formula  symmetry  case  method  remark  computed E_g [eV]
magnesium carbonate  P321  -1% uniaxial strain parallel to [0001]  evGW0@r²SCAN  -  8.97
RuIrGe2  P4/mmm  in the unit cell of RuNiGe2  r²SCAN-L  -  0.00
BiSbSTe2  Cm  -  rVV10  -  0.26
B5N4As  I-4  in the unit cell of B5N4P  HSE  -  4.21
Zr3Rh2Cu  P4/mmm  -  LDA (VWN)  -  0.00
ScNaF4  P4/mmm  -  HSE  -  7.72
ZnZr  P-3m1  -  HSE  -  0.00
Ca2N2Cl  C2/c  -  HSE  doubtful: a missing or small moment may come from starting with too little spin, or none  0.00